DFT results

PBEsol+DMFT gives TaW2Mo5 (I4/mmm) a max. long-lived d moment (PM state) of 0.066 μ_B, a largest instantaneous d-shell moment m_inst of 1.747 μ_B and a quasiparticle mass enhancement 1/Z of 1.067.

PBEsol+DMFT gives MgNiPtIn (P4/mmm) a max. long-lived d moment (PM state) of 0.073 μ_B, a largest instantaneous d-shell moment m_inst of 0.911 μ_B and a quasiparticle mass enhancement 1/Z of 1.196.

PBEsol+DMFT predicts that BaNi4O8 (R-3m) has a max. long-lived d moment (PM state) of 1.728 μ_B and a largest instantaneous d-shell moment m_inst of 1.809 μ_B.

PBEsol+DMFT gives WCoNi2Ge2 (P4mm) (on the lattice of WPdNi2Ge2) a max. long-lived d moment (PM state) of 0.895 μ_B, a largest instantaneous d-shell moment m_inst of 1.603 μ_B and a quasiparticle mass enhancement 1/Z of 1.817.

PBEsol+DMFT predicts that Co3AgPd2Sb6 (R-3) has a max. long-lived d moment (PM state) of 0.232 μ_B, a largest instantaneous d-shell moment m_inst of 1.356 μ_B and a quasiparticle mass enhancement 1/Z of 1.290.

PBEsol+DMFT gives Cr3Co (Cmcm) a max. long-lived d moment (PM state) of 0.853 μ_B, a largest instantaneous d-shell moment m_inst of 2.085 μ_B and a quasiparticle mass enhancement 1/Z of 2.145.

PBEsol+DMFT gives PdPtSe2O6 (P-1) a max. long-lived d moment (PM state) of 0.000 μ_B and a largest instantaneous d-shell moment m_inst of 0.799 μ_B.

PBEsol+DMFT predicts that CoPt6Ni (P4/mmm) has a max. long-lived d moment (PM state) of 1.688 μ_B, a largest instantaneous d-shell moment m_inst of 1.958 μ_B and a quasiparticle mass enhancement 1/Z of 2.528.